First-principles data

RPBE run on Ge diffusion in bulk Cu (remark: the same calculation in r2SCAN missed its lab check) finished: energy of the substitutional Ge above the most stable state of Ge there = 0.00 eV, energy of the pair of substitutional Ge and a vacancy on Cu sites above the most stable state of Ge there = 0.84 eV